Computed values

Formula; Space group; Theory; Interband imaginary permittivity ε″ at 0.5 eV; Interband imaginary permittivity ε″ at 0.75 eV; Interband imaginary permittivity ε″ at 1 eV; Interband imaginary permittivity ε″ at 1.25 eV; Interband imaginary permittivity ε″ at 1.5 eV; Interband imaginary permittivity ε″ at 2 eV
LaPd8Pt4; I4/mmm; r2SCAN; 125; 72; 48; 36; 26; 19